First-principles data

hexagonal-diamond Ge (space group P63/mmc), (10-10) surface, 13.9 Å film, hydrogen-capped; PBEsol; slab thickness between the outermost non-H nuclei: 11.45 Å; smallest separation between two non-hydrogen atoms: 2.444 Å
SnGe (space group P21/m), (010) surface, 4.4 Å film, hydrogen-capped; PBE; slab thickness between the outermost non-H nuclei: 2.230 Å; smallest separation between two non-hydrogen atoms: 2.454 Å